1. Bi14O34S5 (C2, monoclinic): DFT-r2SCAN ΔEf -1.4 eV atom⁻¹
2. α-GaLiO2 (R-3m, rhombohedral): DFT-r2SCAN specific heat cv at 298 K 0.697 J/g·K
3. Ba2CaSnS4 (barium calcium tin sulfide) (P2/m, monoclinic): r2SCAN + SOC intrinsic carrier density at 900 K 4.3e+15 per cm³
4. monoclinic double perovskite HfMgLa2O6: DFT-r2SCAN average vibrational frequency of the lanthanum atoms 131 1/cm, average vibrational frequency of the magnesium atoms 327 1/cm, average vibrational frequency of the hafnium atoms 168 1/cm, average vibrational frequency of the oxygen atoms 392 1/cm
5. LiSi2B (P4_2/nmc, tetragonal), holes: HSE06 + SOC peak relaxation-time-normalized power factor at 300 K 15 ×10¹⁰ W/(m K² s), peak relaxation-time-normalized power factor at 600 K 38 ×10¹⁰ W/(m K² s), peak relaxation-time-normalized power factor at 900 K 61 ×10¹⁰ W/(m K² s)
6. ordered InAs0.75P0.25 (Pmm2, orthorhombic): r2SCAN+rVV10 (remark: without LO-TO splitting) ω_max(Γ) 312 1/cm
7. Co2GeO4 (R-3m, rhombohedral): r2SCAN+U distance between the nearest germanium and oxygen atoms 1.77 angstrom, distance between the nearest cobalt and oxygen atoms 2.09 angstrom
8. CaYAuTe3 (calcium yttrium gold telluride) (P2_1/m, monoclinic): r2SCAN+rVV10 average on-site IFC (Ca) 52 N/m, average on-site IFC (Y) 105 N/m, average on-site IFC (Au) 42 N/m, average on-site IFC (Te) 87 N/m